Computed values

ScTi2InC (space group P4/mmm) by r²SCAN -> lattice parameter a 4.263 Å, c lattice constant 4.470 Å
Mg-Au-Ag compound MgAuAg3 (space group C2/c) by BEEF-vdW -> DOS near EF (about ±0.4 eV) 0.272 states/eV per atom
B-type Sc2O3 (space group C2/m), Cd replacing Sc (site 2 of 3), substituted fraction x = 1/18 by PET-OMat-S (machine-learned potential) -> energy of substitution 7.07 eV
La6As2S (space group C2/m) by SevenNet-l3i5 (machine-learned potential) (remark: doubtful: it relaxed to a cell whose proportions differ from the given one's by over 8%) -> shear modulus (VRH average) 13.81 GPa, VRH Young's modulus 37.44 GPa, maximum phonon frequency at Γ (simulation cell) 283.1 1/cm, Poisson's ratio νH in the Hill approximation 0.355, polycrystalline longitudinal sound velocity 3.189 km s⁻¹, isotropic aggregate VS 1.510 km s⁻¹
LiIO3 (space group P3), neutral H interstitial, vs. pure elements, 30 atoms/cell by PBEsol+D3(BJ) (remark: doubtful: it includes the strain energy of another functional's geometry) -> formation energy E_f 0.09 eV
Mg3Sn5O8 (space group Cmm2) by LDA -> electron effective mass 0.57 m₀
ZrSnS4 (space group C2/c), sheet, 2 layers by rev-vdW-DF2 -> mh* (harmonic average over directions) 0.767 m₀
Ga12Al9Ge2P19 (space group P1), near pair by r²SCAN (remark: doubtful) -> energy change ΔE on forming the pair from isolated defects -0.085 eV
Sc4In3AlN8 (space group R3m) by GGA-PBEsol -> second-order elastic constant C13 101.8 GPa, second-order elastic constant C33 397.1 GPa, second-order elastic constant C44 104.9 GPa, Poisson's ratio νH in the Hill approximation 0.253
MoPd3 (space group I4/mmm), (100) surface, 3.8 Å film by LDA -> E_vac − EF 5.35 eV
WCo5Pt6 (space group Cmmm), (010) surface, 5.7 Å film by r2SCAN+rVV10 -> E_vac − EF 4.98 eV
lanthanum palladium copper arsenide La2PdCu3As4 (space group P-4m2) by r²SCAN -> DOS near EF (about ±0.4 eV) 0.301 states/eV per atom
Ga5Al3As6Sb2 (space group Pm), neutral As monovacancy (site 6 of 6), vs. pure elements, 32 atoms/cell by LDA (remark: doubtful: it includes the strain energy of another functional's geometry) -> formation energy E_f 3.41 eV
zinc rhenium oxide ZnRe2O8 (space group P-3m1), 2D sheet, 2 layers thick by r2SCAN+D3(BJ) -> cleavage energy 0.43 J/m2
PtSbSe (space group P3m1) by PET-OMat-S (machine-learned potential) -> E_form -0.35 eV per atom
ZrTiVN3 (space group P3m1) by r²SCAN -> lattice parameter a 3.068 Å, c lattice constant 7.420 Å
hafnium tin platinum selenide Hf2Sn2PtSe10 (space group Cm), 2D sheet, 1L by HSE06 -> ionisation energy 6.19 eV
galena (PbS), neutral native Pb interstitial, Pb-rich limit, 32-atom supercell by MACE-MPA-0 (machine-learned potential) -> formation energy E_f 2.27 eV
BiSeBr, neutral Se monovacancy in a sheet, 36-atom supercell by r²SCAN (remark: doubtful) -> E_vac − E_CBM 4.84 eV
β-Si3N4 (space group P6_3/m), Nb replacing Si, dopant: Nb, 16.7% by r2SCANh (remark: doubtful) -> cell spin magnetic moment 0.500 μ_B
Ca-Ag-Zn compound CaAg4Zn2 (space group I4/mmm), (100)-oriented surface, 10.4 Å slab by HISS -> calculated band gap 0.00 eV
molybdenum vanadium telluride MoVTe4 (space group P-3m1), neutral Te monovacancy (site 4 of 4), 36-atom supercell by r2SCAN+rVV10 (remark: doubtful: the moment doesn't fit the electron count, so bands are partly filled on this k-mesh) -> cell spin magnetic moment 8.101 μ_B, maximum site-projected spin moment 1.260 μ_B
Sc-Zr-Co compound ScZr4Co5 (space group P4/mmm) by MACE-MPA-0 (machine-learned potential) -> shear modulus (VRH average) 41.14 GPa, VRH Young's modulus 111.1 GPa, second-order elastic constant C11 192.1 GPa, second-order elastic constant C12 91.06 GPa, second-order elastic constant C13 88.99 GPa, second-order elastic constant C33 193.5 GPa
In4NPAs2 (space group P-42m) by GGA-PBEsol -> DOS near EF (about ±0.4 eV) 0.172 states/eV per atom